Simulation summary

## metathesis reaction Rh(CH2CHCH2)3 + Al(CH3)3 → Rh(CH2CHCH2)2(CH3) + Al(CH2CHCH2)(CH3)2 in the gas phase
PW6B95-D3(BJ)//ωB97X-D3(BJ) results
remark: not checked against measurements
reaction enthalpy at 298 K: 64.8 kJ/mol

## gas-phase reaction NbO(NMe2)3 → Nb(O)H(NMe2)2 + MeN=CH2
CCSD(T)//PBE0-D3(BJ) results
remark: not checked against measurements
reaction enthalpy at 298 K: 179.3 kJ/mol

## gas-phase reaction AlHBr2 → AlHBr + Br
r2SCAN-D4//PBE0-D3(BJ) results
remark: not checked against measurements
reaction enthalpy at 298 K: 413.8 kJ/mol

## the gas-phase protolysis ZrF4 + N2H4 → Zr(NH2NH)F3 + HF
PBE0-D3(BJ)//ωB97X-D3(BJ) results
remark: the same calculation in ωB97M-V missed its lab check on transition metals' reaction enthalpies
reaction enthalpy at 298 K: 57.1 kJ/mol